Computed values

| compound | system | functional | remark | result |
|---|---|---|---|---|
| hydroxylated (0001) slab of wurtzite ZnO (bridging OH: 5.6 nm⁻²) | C atom (bonded to 3 H and C; C-C 1.50 Å) of intact adsorbed acetylacetone (enol), coverage 0.92 per nm² | r2SCAN+rVV10 | the slab has an unscreened polarization field; at best metastable, as a reacted form is lower; a bond of the surface opens | C-H bond distance 1.09 Å; vertical distance above the highest heavy atom of the adsorbate-free surface 1.7 Å |
| a-Al2O3 with OH coverage of 7.2 nm⁻² | C atom (bonded to 3 H and C; one of 8 alike) of intact adsorbed Hf(OiPr)4, coverage 0.45 per nm² | r2SCAN+rVV10 | one small patch, and a learned potential made the glass; the surface is metastable, as it has a lower form | C-H bond distance 1.09 Å; C-C bond distance 1.52 Å; vertical distance above the highest heavy atom of the adsorbate-free surface 1.0 Å |
| monoclinic ZrO2(001) hydroxylated to 7.5 bridged OH groups/nm² | C atom (in C9H24N3Zr; bonded to 2 H, N and C; one of 3 alike) of the adsorbed product of the step O-H* + Zr(NEtMe)4 → O-Zr(NEtMe)3* + HNEtMe, coverage 0.93 per nm² | r2SCAN+rVV10 | the product may have lower forms | C-H bond distance 1.10 Å; C-N bond distance 1.45 Å; C-C bond distance 1.53 Å; vertical distance above the highest heavy atom of the adsorbate-free surface 2.3 Å |
| hydroxylated anatase TiO2(001), with 4.7 terminal OH per nm² | C atom (in C11H18OTi; bonded to 3 H and C; one of 5 alike) of the adsorbed product of the step O-H* + O-Ti(C5Me5)(OMe)2* → (O)2Ti(C5Me5)(OMe)* + MeOH (earlier: Ti(C5Me5)(OMe)3 binds at O-H and loses OMe as MeOH), coverage 0.78 per nm² | r2SCAN+rVV10 | the real surface's full reconstruction is left out; the product may have lower forms | C-H bond distance 1.09 Å; C-C bond distance 1.49 Å; vertical distance above the highest heavy atom of the adsorbate-free surface 2.7 Å |
| fluorinated monoclinic HfO2(001), with 7.6 bridging F per nm² | C atom (bonded to H and 3 F) of intact adsorbed CHF3, coverage 0.95 per nm² | r2SCAN+rVV10 | one of several forms of this termination; the surface is metastable, as it has a lower form | C-H bond distance 1.09 Å; minimum C–F bond length 1.32 Å; C-F bond length (max) 1.41 Å; vertical distance above the highest heavy atom of the adsorbate-free surface 1.9 Å |
| (101) face of alpha-cristobalite SiO2 carrying 4.9 hydroxyls per square nanometre as single silanols | C atom (in C5H5FeO3; bonded to H, O and 2 C; one of 2 alike) of the adsorbed product of the step O-Fe(C5H5)* + O3 → O-Fe(C5H5O3)* (earlier: FeCp2 binds at O-H and loses Cp as CpH), coverage 0.61 per nm² | r2SCAN+rVV10 | the product may have lower forms | C-H bond distance 1.09 Å; C-O bond distance 1.44 Å; shortest C-C bond distance 1.51 Å; longest C–C bond 1.56 Å; vertical distance above the highest heavy atom of the adsorbate-free surface 1.4 Å |
| bare (100) face of TiN | C atom (in CH3; bonded to 3 H, and to Ti of the surface; one of 2 alike) of the adsorbed product of the step InMe2* → InMe* + Me* (earlier: InMe3 dissociates at its bond to Me), coverage 0.86 per nm² | r2SCAN+rVV10 | the program warned about the relaxation's electronic state; the product may have lower forms | C-H bond distance 1.10 Å; C–Ti bond length to the surface 2.16 Å; vertical distance above the highest heavy atom of the adsorbate-free surface 2.3 Å |
| pristine β-Si3N4(0001) | C atom (bonded to H and 2 C; C-C 1.36 to 1.45 Å; 3.0 Å above the adsorbate-free surface's top heavy atom; one of 2 alike) of adsorbed MgCp2 (with a ligand detached from its metal), coverage 0.67 per nm² | r2SCAN+rVV10 | the surface is metastable, as it has a lower form; partly dissociated, with a bond stretched by over 18%; at best metastable, as a reacted form is lower | C-H bond distance 1.08 Å |
| clean Ge(100)-p(2×2) with buckled dimers | C atom (bonded to H and 2 C; one of 4 alike) of intact adsorbed benzene, coverage 0.78 per nm² | r2SCAN+rVV10 | - | C-H bond distance 1.08 Å; shortest C-C bond distance 1.34 Å; longest C–C bond 1.48 Å; vertical distance above the highest heavy atom of the adsorbate-free surface 2.0 Å |
| bare Cu(100) | C atom (bonded to 3 H and C) of intact adsorbed EtSH, coverage 0.99 per nm² | r2SCAN+rVV10 | - | C-H bond distance 1.09 Å; C-C bond distance 1.51 Å; vertical distance above the highest heavy atom of the adsorbate-free surface 3.7 Å |
| Ir(111) surface with a 1/4 ML (2×2) oxygen overlayer in fcc hollow sites | C atom (bonded to 3 H, and to Ir of the surface) of intact adsorbed CH3, coverage 0.98 per nm² | r2SCAN+rVV10 | - | C-H bond distance 1.09 Å; C–Ir bond length to the surface 2.10 Å; vertical distance above the highest heavy atom of the adsorbate-free surface 0.9 Å |
| bare (110)-oriented surface of rutile-structured SnO2 | C atom (in C3H9Si; bonded to 3 H and Si; C-Si 1.85 Å; one of 2 alike) of reacted SiMe3Cl (split into C3H9Si (on O) and Cl (on Sn)), coverage 0.78 per nm² | r2SCAN+rVV10 | other products may be lower | C-H bond distance 1.09 Å; vertical distance above the highest heavy atom of the adsorbate-free surface 2.5 Å |
| pristine molybdenum (110) substrate | C atom (bonded to H, 2 C and Hf; one of 7 alike) of intact adsorbed Hf(MeCp)2Me(OMe), coverage 0.65 per nm² | r2SCAN+rVV10 | partly dissociated, with a bond stretched by over 18%; at best metastable, as a reacted form is lower | C-H bond distance 1.08 Å; shortest C-C bond distance 1.39 Å; longest C–C bond 1.43 Å; C-Hf bond distance 2.55 Å; vertical distance above the highest heavy atom of the adsorbate-free surface 3.5 Å |